CsK2LiBr4 [Cmcm]; r²SCAN+rVV10; n-type DOS effective mass: 0.39 mₑ; 300 K effective density of conduction-band states N_C: 6.1e+18 cm⁻³; energy offset of the second conduction band from the first: 0.64 eV; hole effective mass: 4.6 mₑ; effective hole mass for density of states calculations: 7.3 mₑ; valence-band effective DOS at 300 K: 4.9e+20 cm⁻³
SrSe2 [Pnma]; r²SCAN+rVV10; dE_g/dP: 25.2 meV/GPa; computed slope of E_g versus the natural logarithm of volume: -1.31 eV; computed logarithmic volume derivative of the minimum direct bandgap: -1.11 eV; hydrostatic bulk modulus: 52.0 GPa
Sc4TiAu5 [P4/mmm]; r²SCAN (remark: metallic, and in good metals electrons carry most of the heat); Pugh's ductility index (B/G): 3.06; longitudinal wave velocity: 4.04 km/s; transverse sound velocity: 1.93 km/s; Debye-averaged speed of sound: 2.17 km/s; Debye temperature T_D: 242 K; lower limit of lattice thermal conductivity: 0.62 W m-1 K-1
monoclinic TaLaBa₂O₆ [C2/m]; r²SCAN; atomic volume: 16.2 Å³ per atom
orthorhombic Ga₂MgLa₆ [Immm]; r²SCAN; 4p-projected electron count per Ga site in the occupied bands: 2.2; centroid of the occupied Ga 4p PDOS (E_F = 0): -1.22 eV
CrTiO3 [P1]; r²SCAN+U; formation enthalpy: -2.75 eV per atom
hexagonal AuCuSr [P6̄m2]; r²SCAN; Sr-site V_zz: -2.59 ×10²¹ V/m²; EFG asymmetry (Sr): 0.00; size of the Sr NMR quadrupolar coupling C_Q: 19.1 MHz; highest nuclear quadrupole resonance frequency of strontium: 3.18 MHz; Cu-site V_zz: 5.31 ×10²¹ V/m²; EFG asymmetry (Cu): 0.00
orthorhombic Ga₃Pd [Pnma]; r²SCAN; real part of the dielectric function at 633 nm: -12; imaginary part of the dielectric function at 633 nm: 34
tetragonal Ga₄InCu₃Ca₂ [P4̄m2]; r²SCAN; absorption cross section per unit volume of a small sphere in water from 400 to 700 nm: 24 μm²/μm³; absorption cross section per unit volume of a small sphere in water from 700 to 1350 nm: 4.9 μm²/μm³
trigonal Sn₃As₂Te₆ [P3̄]; HSE06; computed VBM–CBM gap: 0.00 eV
orthorhombic MnGdGe₂O₇ [Cmme]; r²SCAN+U; spacing between the uppermost valence band and the next one of like spin: 0.14 eV
MgTa2Pt9 [P4/mmm]; r²SCAN (remark: metallic, and in good metals electrons carry most of the heat); Pugh's ductility index (B/G): 2.17; longitudinal wave velocity: 4.57 km/s; transverse sound velocity: 2.44 km/s; Debye-averaged speed of sound: 2.73 km/s; Debye temperature T_D: 326 K; lower limit of lattice thermal conductivity: 0.85 W m-1 K-1
orthorhombic Pt₂Y₃Ca [Pmc2₁]; r²SCAN; absorption cross section per unit volume of a small sphere in water from 400 to 700 nm: 24 μm²/μm³; absorption cross section per unit volume of a small sphere in water from 700 to 1350 nm: 7.2 μm²/μm³
MoCr2 [Cmcm]; r²SCAN; worst-axis resistivity scaling figure of merit ρ_0 × λ: 28.9 ×10⁻¹⁶ Ω m²
tetragonal SnAu₃Ba [P4/nmm]; r²SCAN; plasma frequency: 4.62 eV; √⟨v_F²⟩: 6.73 ×10⁵ m/s; bulk resistivity × electron mean free path: 17.4 ×10⁻¹⁶ Ω m²; minimum plasma frequency: 4.16 eV; maximum plasma frequency: 5.43 eV; ρλ along the most favorable axis: 14.1 ×10⁻¹⁶ Ω m²
rhombohedral AgPdMgSr [R3m]; r²SCAN; computed VBM–CBM gap: 0.00 eV
monoclinic PuInNa₂Te₄ [P2/m]; r²SCAN+rVV10; net spin moment: 0.00 μB/atom
hexagonal Re₄Zr₉B [P6₃/mmc]; r²SCAN; reflectivity at 450 nm: 55 %; reflectivity at 550 nm: 56 %; reflectivity at 633 nm: 55 %; reflectivity at 650 nm: 55 %
Sc2HfRu3Si3 [Amm2]; r²SCAN; net spin moment: 0.01 μB/atom
SrCaAg3 [Cmcm]; r²SCAN; interband contribution to ε_2 at 3 eV: 3.4; interband contribution to ε_2 at 5 eV: 3.5
B2 RhHf; r²SCAN; stiffness coefficient c11: 193 GPa; stiffness coefficient c12: 188 GPa; stiffness coefficient c44: 56.1 GPa
monoclinic La₆SiSb₂Se₃ [C2/m]; r²SCAN+rVV10; interband contribution to ε_2 at 0.5 eV: 4.8; interband contribution to ε_2 at 0.75 eV: 1.8; interband contribution to ε_2 at 1 eV: 1.7; interband contribution to ε_2 at 1.25 eV: 3.8; interband contribution to ε_2 at 1.5 eV: 5.5; interband contribution to ε_2 at 2 eV: 6.0
rhombohedral Sn₂Zn₂Mg₂Ba [R3̄m]; r²SCAN; electronic density of states N(E_F) with SO coupling: 0.21 per eV per atom
monoclinic Zn₃LaSi₂ [C2/m]; r²SCAN; computed VBM–CBM gap: 0.00 eV